Simulation summary

DFT-r2SCAN predicts that the (0001) surface of 4H-Ge (P63/mmc) has a surface energy of 1.35 J m-2. Measurements on Ge (Fd-3m) find a surface energy of 1.06 J/m² ({111} implied). r2SCANh gives MoPO4 (P-1) a mean atomic volume of 11.1 A^3/atom. r2SCAN+rVV10 gives NbNSe (Pmmn) a formation enthalpy of -0.98 eV atom⁻¹. DFT-r2SCAN predicts that the hafnium tungsten oxide HfWO4 (I-4m2) has a magnetic moment of 0.00 Bohr magnetons per atom. r2SCAN+rVV10 predicts that Pt2SnVSe6 (P1) has a maximum on-site magnetic moment of 1.49 μ_B, a magnetisation μ_0M of 0.00 T, an absolute DOS spin polarization at E_F of 0.00 % and a lowest energy among non-FM spin configurations, referenced to FM of -19 meV per magnetic atom. r2SCAN+rVV10 predicts that the aluminum tungsten oxide AlWO5 (P2_1) (remark: the magnetic order is undecided) has a magnetic moment of 0.07 Bohr magnetons per atom. DFT-r2SCAN gives the (12-3) face of intermetallic MnFe3Al (P2_1/c) a vacuum work function of 4.60 eV. DFT-r2SCAN gives the yttrium molybdenum nitride Y3MoN5 (Pnma) a density of 5.24 g/cc, a ΔE vs. competing phases of 1 meV atom⁻¹ and an energy of cohesion of 6.15 eV atom⁻¹. DFT-r2SCAN gives Ba2SrAl2N4 (P21/c) a mean atomic volume of 17.1 A^3/atom. HSE06 with spin-orbit coupling gives the barium mercury arsenide Ba2HgAs2 (Cmc2_1) a calculated bandgap of 0.60 eV. r2SCAN+rVV10 gives ScCsGeI6 (F-43m) a formation enthalpy of -1.02 eV atom⁻¹. r2SCAN+rVV10 predicts that HoOF (R-3m) has a density of 8.76 g/cc and a ΔE vs. competing phases of -34 meV atom⁻¹. In experiments on HoOF (phase not stated), the density is 8.4 g/cm³. DFT-r2SCAN gives the (10-1) face of vanadium cobalt nickel silicide V3CoNi2Si3 (P2_1/c) a surface energy of 2.48 J m-2. DFT-r2SCAN predicts that B3C10N3 (Cm) has a shear modulus G of 102 GPa and an elastic modulus (E) of 246 GPa. DFT-r2SCAN gives W2SiO6 (Pnma) a mean atomic volume of 11.2 A^3/atom. r2SCAN+rVV10 predicts that ZrSiSe4 (Cmc2_1) has a magnetic moment of 0.00 Bohr magnetons per atom.